r2SCAN ΔSCF predicts that a Ga atom (neighbours O at 1.82, 1.84 and 1.86 Å; H at 1.60 Å; nearest metal Ga at 3.09 Å; 1.6 Å from the defect) at an O vacancy holding one H (charge +1; as H on metal; the missing O was bonded to 2 In and 1 Ga; nearest metals Ga at 1.8 Å, In at 2.3 Å, In at 2.4 Å, Ga at 3.3 Å and In at 3.4 Å) in amorphous InGaZnO4 of low density (5.24 g/cm³) (remark: not checked against measurements; a learned potential made the glass; without the cell's charged background, about 0.2 eV higher per unit of positive charge) has a Ga 2p core-level binding energy shift relative to the Ga average in the defect-free film of 0.03 eV.